Al(OEt)3 adsorbed on α-cristobalite SiO2(101) with 4.9 single silanols per nm², adsorbed as the whole molecule, 0.61 per square nanometre by r2SCAN+rVV10 -> deformation energy of the surface 0.38 eV, deformation energy of the adsorbate 0.54 eV, interaction energy of the deformed adsorbate and surface -3.07 eV, nonlocal dispersion term of the adsorption energy -0.48 eV
AlHMe2 adsorbed on TiN(111), with a full layer of NH in the places of the next N, adsorbed as the whole molecule, 1.08 per square nanometre by r2SCAN+rVV10 (remark: an idealized termination; at best metastable, as a reacted form is lower in r2SCAN+rVV10) -> deformation energy of the surface 0.78 eV, deformation energy of the adsorbate 0.66 eV, interaction energy of the deformed adsorbate and surface -2.63 eV, nonlocal dispersion term of the adsorption energy -0.35 eV